Simulation summary

compound & system & method & remark & net Mo GPC at 100 °C [atoms/nm²] & net Si GPC at 100 °C [atoms/nm²] & net Mo GPC at 200 °C [atoms/nm²] & net Si GPC at 200 °C [atoms/nm²] & net Mo GPC at 300 °C [atoms/nm²] & net Si GPC at 300 °C [atoms/nm²] \\
\hline
thermal MoCl5–SiHCl3–H2 ABC ALD cycle for MoSi2 on the Mo/Si-terminated (110) face of tetragonal MoSi2 & doses: 10 Pa for 2 s then 100 Pa for 10 s then 100 Pa for 10 s, with 5 s purges & a mean-field microkinetic model on r2SCAN+rVV10//rev-vdW-DF2 (worse than guessing on published processes) & this model missed its lab check; some by-products' volatility is assumed; no growth of MoSi2; that may be false, as this functional puts deposition too far uphill; the amount may depend on the film's assumed reach & 0.00 & 0.00 & 0.00 & 0.00 & 0.00 & 0.00 \\